First-principles data

clean Cu(111) vs. amorphous HfO2 with 6.7 OH/nm², initial uptake of MoO2Cl2 after the inhibitor pyridine (100 Pa; a layer with a one-molecule gap in each cell wherever it stays), precursor gas at 10 Pa | transition-state theory on r²SCAN+rVV10 (no better than guessing on published processes) (remark: this method missed its lab check on sticking probabilities; first steps on ideal surfaces, not a film's selectivity; one patch of a glass that a learned potential made; this approach missed its lab check on selectivity) | log10 of the uptake rate ratio of Cu(111) to HfO2 at 250 °C: 0.0